DFT (r2SCAN) run on hexagonal N3NbTa2 (P-62m, #189), +4.5% shear, axes [1-100] and [11-20] finished: DOS within ~0.2 eV of EF = 0.111 states/eV per atom
DFT (PBEsol) run on orthorhombic MoTaW (Fmm2, #42) finished: DOS within ~0.2 eV of EF = 0.463 states/eV per atom, average band velocity magnitude at EF = 7.964 10⁵ m/s
DFT (r2SCAN) run on PtCuAl3 (P3m1), +1% biaxial strain in the (0001) plane finished: DOS within ~0.2 eV of EF = 0.176 states/eV per atom, strain-induced change in total energy = 2.728 meV/atom, average in-plane normal stress (+ tensile, − compressive) = 2.833 GPa
DFT (r2SCAN) run on orthorhombic GeSiTiZr (Pmmm, #47), ε_[001] = +2%, uniaxial finished: DOS within ~0.2 eV of EF = 0.426 states/eV per atom, average band velocity magnitude at EF = 4.007 10⁵ m/s
vdW-DF-cx run on tetragonal O6ReW (P4/mmm, #123), under an applied pressure of 2.5 GPa finished: DOS within ~0.2 eV of EF = 0.155 states/eV per atom
r²SCAN+rVV10 run on hexagonal ReSe4V (P-6m2, #187) finished: DOS within ~0.2 eV of EF = 0.556 states/eV per atom, near-EF spin polarization = 13.67 %, largest single-site spin moment (m_max) = 0.914 μB
DFT (PBE) run on Pd3Ge (Pm-3m) (remark: doubtful) finished: DOS within ~0.2 eV of EF = 0.279 states/eV per atom
DFT (PBE) run on monoclinic IrPdPt2Si4 (Pm, #6), ε_[001] = -1.5%, uniaxial finished: DOS within ~0.2 eV of EF = 0.245 states/eV per atom, strain-induced change in total energy = 2.053 meV/atom, axial stress under uniaxial loading (tensile positive) = -3.031 GPa
r²SCAN+rVV10 run on rhombohedral N2VZr (R-3m, #166), under an applied pressure of 4 GPa finished: DOS within ~0.2 eV of EF = 0.475 states/eV per atom, average band velocity magnitude at EF = 4.384 10⁵ m/s
PBE+D3(BJ) run on orthorhombic Ge4Hf2NbTa (Pmmm, #47), ε_biax = +2.4% in the (001) plane finished: DOS within ~0.2 eV of EF = 0.508 states/eV per atom, strain-induced change in total energy = 10.56 meV/atom, average in-plane normal stress (+ tensile, − compressive) = 4.105 GPa
DFT (PBE) run on cubic aluminum (Al) (Im-3m, #229) finished: DOS within ~0.2 eV of EF = 0.434 states/eV per atom, ΔE vs. FCC = 95.63 meV/atom
GFN1-xTB (tight binding) run on hexagonal NbS4W (P-6m2, #187), +3.38% shear, axes [1-100] and [11-20] finished: DOS within ~0.2 eV of EF = 0.733 states/eV per atom, strain-induced change in total energy = 3.320 meV/atom, stress in shear = 1.920 GPa